crystal; symmetry; system; theory; density of states within about 0.4 eV of the Fermi energy [states/eV per atom]
Hg2NbF6; P-31m; neutral Nb-on-Hg antisite, 27-atom cell; HSE12s; 0.160